Calculated properties

indium monoselenide, 2D slab, uniaxially strained in-plane by -1.2%, normal to a shortest lattice vector | DFT-PBE (remark: doubtful) | hole effective mass mh* harmonically averaged over directions 3.907 mₑ
intermetallic W₂Ta₃ [Fmmm], constrained to the W₂Mo₃ lattice | r2SCAN+rVV10 | electronic DOS in a window of about ±0.2 eV centered on the Fermi energy 0.731 states/eV per atom
scandium copper indium oxide (ScCu₄In₃O₈) [C2/m] | DFT-PBE | formation energy -1.41 eV/atom
strontium titanium manganese oxide (Sr₂TiMnO₆) [P4/mmm], under an applied pressure of 12 GPa | DFT-PBEsol (remark: not the ground state) | length of lattice vector a 3.778 angstrom | length of lattice vector c 7.503 angstrom | ρ 5.799 g cm⁻³ | mean nearest-neighbor separation 2.021 angstrom | minimum distance from Ti to its nearest neighbors 1.889 angstrom | longest Ti bond length in the first coordination shell 1.919 angstrom
tin zinc sulfide (SnZnS₂) [R-3m], +3% [0001] uniaxial strain | rev-vdW-DF2 | calculated electronic band gap 0.95 eV
W₃GeSi₅ [Cm] | DFT-PBE | length of lattice vector a 8.576 angstrom | unit-cell parameter b 3.253 angstrom | length of lattice vector c 9.757 angstrom | ρ 10.08 g cm⁻³ | mean nearest-neighbor separation 2.618 angstrom | lattice parameter β (conventional cell) 112.3 deg
Sn3SSeTe [C2], C2 order with 57% unlike pairs | DFT-PBE | ρ 5.717 g cm⁻³ | mean nearest-neighbor separation 2.905 angstrom | length of lattice vector a 7.484 angstrom | unit-cell parameter b 13.13 angstrom | length of lattice vector c 7.484 angstrom | lattice parameter β (conventional cell) 110.0 deg
ordered Na₀.₅Li₀.₅S [P6₃/mmc] | HSE06@PBE | calculated electronic band gap 2.39 eV